Simulation summary

Within r2SCAN+rVV10 on r2SCAN geometries, one impact of a neutral 8 eV He atom on bare W(100) surface (incident along the normal, on a line that passes 1.27 Å from W at the top and 1.01 Å from W 1.5 Å below the top, slab at 0 K, at the moment of the greatest force on the projectile) (remark: not checked against measurements; one trajectory, not a mean) is found to have a PE vs. resting slab + distant projectile of 4.36 eV.
Within r2SCAN meta-GGA, one impact of a neutral 25 eV Cl atom on bare Si(100) p(2x2) slab with tilted dimers (θi = 0° from the normal, aim point 0.1 Å off the topmost Si, impact parameter b = 0.10 Å (top Si) and 1.82 Å (Si, 1.4 Å deep), T_slab = 0 K, at peak projectile force F_max) (remark: not checked against measurements; one trajectory, not a mean) is found to have a PE vs. resting slab + distant projectile of 9.44 eV.
Within RPBE on r2SCAN geometries, one impact of a neutral 6.8 eV Xe atom on bare Pt(111) surface (target at 0 K, bombarded at 45° to the normal, line of incidence 1.71 and 0.47 Å from two Pt atoms in the top surface plane, when the incident particle experiences the largest force) (remark: not checked against measurements; one trajectory, not a mean) is found to have a PE vs. resting slab + distant projectile of 2.91 eV.